Formula  Symmetry  System  Theory  Result
Ga1 O1 Sr3  Pm3̄m, No. 221  neutral Nᵢ, 40-atom supercell  DFT (r2SCAN)  largest shift of a host atom 0.357 Å
B4 Mn1 Nb1 Ta1(010)  Imm2, No. 44  6.4 Å thin film  DFT (PBEsol)  surface energy 3.82 J/m2